First-principles data

When a (001)-oriented HfVO4 surface (P2_1/c, No. 14) (9.7 Å slab) is calculated with HSE, the magnetization M is 0.17 μB per atom. We ran r²SCAN on La2Pt3MnSi4 (P-4m2, No. 115) and found that its magnetization M is 0.36 μB per atom.